Calculated properties

Calculations on the second transition state in the aqueous oxidation of the Si-Si bond of SiH(OSiH3)(SiH3)-SiH3 (a cluster model of silicon's native oxide) by H2O2 with F⁻ (3 further explicit waters, etchant at 1 mol/L, its parts already together, multistep oxidation; at this point: Si-O forms, Si-Si breaks, O-O breaks and H transfer) with ωB97M-V/SMD//B3LYP-D4 yield a Si-Si WBO (bond to leaving group) of 0.77, a central Si atomic charge (IAO) of 0.91 e and an intrinsic atomic orbital (IAO) charge of the departing silicon of 0.32 e.
Calculations on the first transition state in the aqueous oxidation of the Si-Si bond of Si(OH)3-SiH2CH3 (a cluster model of carbon-doped silicon) by H2O2 (3 further explicit waters, etchant at 1 mol/L, multistep oxidation; at this point: Si-O forms and 3 H transfers) with ωB97M-V/SMD//B3LYP-D4 yield a Si-Si WBO (bond to leaving group) of 0.84, a central Si atomic charge (IAO) of 1.50 e, an intrinsic atomic orbital (IAO) charge of the departing silicon of 0.50 e and a bond order (Wiberg) of the nascent Si–O bond of 0.46.
Calculations on the second transition state in the aqueous oxidation of the Si-Si bond of SiH(OH)-SiH2 in the ring SiH(OH)(SiH2)5 (a cluster model of amorphous silicon) by HO2⁻ (3 further explicit waters, etchant at 1 mol/L, multistep oxidation; at this point: Si-O forms, Si-Si breaks, O-O breaks and H transfer) with ωB97M-V/SMD//B3LYP-D4 yield a Si-Si WBO (bond to leaving group) of 0.62, a central Si atomic charge (IAO) of 0.94 e and an intrinsic atomic orbital (IAO) charge of the departing silicon of 0.09 e.
Calculations on the intermediate in the aqueous oxidation of the Si-Si bond of SiF3-SiH2BH3⁻ (a cluster model of boron-doped silicon) by H2O2 (3 further explicit waters, etchant at 1 mol/L, multistep oxidation; at this point: adduct) with ωB97M-V/SMD//B3LYP-D4 yield a Si-Si WBO (bond to leaving group) of 0.90, a central Si atomic charge (IAO) of 1.60 e, an intrinsic atomic orbital (IAO) charge of the departing silicon of 0.24 e and a Wiberg index of the Si–O bond just formed of 0.43.
Calculations on the first transition state in the aqueous oxidation of the Si-Si bond of SiH-Si at a corner of a ten-atom cage cut from silicon and capped with H, as on a (111) face (a cluster model of silicon) by peracetic acid with HF (3 further explicit waters, etchant at 1 mol/L, its parts already together, multistep oxidation; at this point: Si-O forms and H transfer) with ωB97M-V/SMD//B3LYP-D4 yield a Si-Si WBO (bond to leaving group) of 0.96, a central Si atomic charge (IAO) of 0.33 e, an intrinsic atomic orbital (IAO) charge of the departing silicon of 0.20 e and a bond order (Wiberg) of the nascent Si–O bond of 0.29.
Calculations on the first transition state in the aqueous cleavage of the Si-Si bond of SiF3-Si(SiH3)(GeH3)2 (a cluster model of SiGe) by HF2⁻ (3 further explicit waters, etchant at 1 mol/L, associative path; at this point: Si-F forms) with ωB97M-V/SMD//B3LYP-D4 yield a Si-Si WBO (bond to leaving group) of 0.92, a central Si atomic charge (IAO) of 1.68 e, an intrinsic atomic orbital (IAO) charge of the departing silicon of -0.15 e and a bond order (Wiberg) of the nascent Si–F bond of 0.17.
Calculations on the second transition state in the aqueous cleavage of the Si-Si bond of SiHF2-SiH3 (a cluster model of silicon) by water (helped by H3PO4) (3 further explicit waters, etchant at 1 mol/L, associative path; at this point: Si-Si breaks and H transfer) with ωB97M-V/SMD//B3LYP-D4 yield a Si-Si WBO (bond to leaving group) of 0.36, a central Si atomic charge (IAO) of 1.65 e and an intrinsic atomic orbital (IAO) charge of the departing silicon of -0.14 e.
With ωB97M-V/SMD//B3LYP-D4, we obtain for the first activated complex in the wet oxidation of the Si-Si bond of silicon cluster SiHF2-SiH3 by H2SO5 in aqueous solution (3 further explicit waters, etchant at 1 mol/L, its parts already together, multistep oxidation; at this point: Si-O forms and H transfer) a Si-Si WBO (bond to leaving group) of 0.90, a central Si atomic charge (IAO) of 1.32 e, an intrinsic atomic orbital (IAO) charge of the departing silicon of 0.31 e and a bond order (Wiberg) of the nascent Si–O bond of 0.37.
Calculations on the first transition state in the aqueous oxidation of the Si-Si bond of SiH3-SiH3 (a cluster model of silicon) by HO2⁻ (2 further explicit waters, etchant at 1 mol/L, multistep oxidation; at this point: Si-O forms) with ωB97M-V/SMD//B3LYP-D4 yield a Si-Si WBO (bond to leaving group) of 0.99, a central Si atomic charge (IAO) of 0.36 e and an intrinsic atomic orbital (IAO) charge of the departing silicon of 0.45 e.
Calculations on the intermediate in the aqueous oxidation of the Si-Si bond of SiH(SiH3)2-SiH3 (a cluster model of silicon) by H2O2 (6 further explicit waters, etchant at 1 mol/L, multistep oxidation; at this point: with the bond whole) with ωB97M-V/SMD//B3LYP-D4 yield a Si-Si WBO (bond to leaving group) of 0.93, a central Si atomic charge (IAO) of -0.04 e and an intrinsic atomic orbital (IAO) charge of the departing silicon of 0.52 e.
Calculations on the first activated complex in the wet oxidation of the Si-Si bond of silicon cluster Si(OH)3-SiH(SiH3)2 by H2O2 in aqueous solution (3 further explicit waters, etchant at 1 mol/L, multistep oxidation; at this point: Si-O forms and H transfer) with ωB97M-V/SMD//B3LYP-D4 yield a Si-Si WBO (bond to leaving group) of 0.85, a central Si atomic charge (IAO) of 1.54 e, an intrinsic atomic orbital (IAO) charge of the departing silicon of -0.09 e and a bond order (Wiberg) of the nascent Si–O bond of 0.36.
With ωB97M-V/SMD//B3LYP-D4, we obtain for the earliest intermediate in the solution-phase (aqueous) Si-Si bond cleavage of SiH(OH)2-SiH3 (silicon cluster model) by NH2O⁻ (3 further explicit waters, etchant at 1 mol/L, associative path; at this point: adduct) a Si-Si WBO (bond to leaving group) of 0.88, a central Si atomic charge (IAO) of 1.24 e and an intrinsic atomic orbital (IAO) charge of the departing silicon of 0.25 e.
With ωB97M-V/SMD//B3LYP-D4, we obtain for the solvated second intermediate (INT2) in F⁻ cleavage of the Si-Si bond of cluster SiF3-SiH2F (Si model) in aqueous solution (3 further explicit waters, etchant at 1 mol/L, associative path; at this point: adduct) a Si-Si WBO (bond to leaving group) of 0.81, a central Si atomic charge (IAO) of 1.67 e, an intrinsic atomic orbital (IAO) charge of the departing silicon of 0.71 e and a Wiberg index of the Si–O bond just formed of 0.34.
With ωB97M-V/SMD//B3LYP-D4, we obtain for the second transition state in the aqueous cleavage of the Si-Si bond of SiH(OH)2-SiH3 (a cluster model of silicon) by F⁻ with NH4⁺ (3 further explicit waters, etchant at 1 mol/L, its parts already together, associative path; at this point: Si-Si breaks) a Si-Si WBO (bond to leaving group) of 0.27, a central Si atomic charge (IAO) of 1.62 e and an intrinsic atomic orbital (IAO) charge of the departing silicon of -0.24 e.
Calculations on the first transition state in the aqueous cleavage of the Si-Si bond of Si(NH2)3-SiH3 (a cluster model of silicon-rich nitride) by water (3 further explicit waters, in pure water, associative path; at this point: Si-O forms and H transfer) with ωB97M-V/SMD//B3LYP-D4 yield a Si-Si WBO (bond to leaving group) of 0.93, a central Si atomic charge (IAO) of 1.35 e, an intrinsic atomic orbital (IAO) charge of the departing silicon of 0.35 e and a bond order (Wiberg) of the nascent Si–O bond of 0.12.
With ωB97M-V/SMD//B3LYP-D4, we obtain for the first intermediate in the aqueous cleavage of the Si-Si bond of Si(OH)3-SiH2PH2 (a cluster model of phosphorus-doped silicon) by OH⁻ (3 further explicit waters, etchant at 1 mol/L, associative path; at this point: adduct) a Si-Si WBO (bond to leaving group) of 0.82, a central Si atomic charge (IAO) of 1.56 e and an intrinsic atomic orbital (IAO) charge of the departing silicon of 0.22 e.